Formula & Symmetry & Case & Theory & Hole effective mass (harmonic mean over directions) [m₀] \\
\hline
trigonal ZrHf$_{2}$S$_{4}$Se$_{2}$ & P3m1 & +0.5% biaxial strain in the (0001) plane & r2SCAN+rVV10 & 0.338 \\